Calculated properties

In experiments on MnSe2 (P-3m1), the saturation moment per atom is 1.3 μB (monolayer, film, approximate, MBE-grown on GaSe-seeded GaAs). At the DFT-PBEsol level, MnSe2 [Pa-3] (+2% biaxial strain in the (001) plane) (remark: not the ground state) shows a magnetization M of 0.3 μ_B/atom.
Experiment gives RbNiF3 (6H hexagonal perovskite, P63/mmc) a saturation moment per atom of 0.152 μB (4.2 K). At the hybrid DFT (HSE06) level, RbNiF3 [Pm-3m] shows a magnetization M of 0.0 μ_B/atom.